Computed values

At the DFT-r2SCAN level, zirconium disilicide [Cmcm] (C49 structure, axes c < a < b, in tension along [010], other stresses relaxed) shows a bond distance r_Zr–Si (bond with the largest elongation, ε_tensile = 0%) of 2.981 Å, a bond distance r_Zr–Si (bond with the largest elongation, ε_tensile = 1%) of 2.995 Å, a bond distance r_Zr–Si (bond with the largest elongation, ε_tensile = 2.5%) of 3.018 Å, a bond distance r_Zr–Si (bond with the largest elongation, ε_tensile = 5%) of 3.058 Å, a bond distance r_Zr–Si (bond with the largest elongation, ε_tensile = 7.5%) of 3.103 Å and a bond distance r_Zr–Si (bond with the largest elongation, ε_tensile = 10%) of 3.151 Å.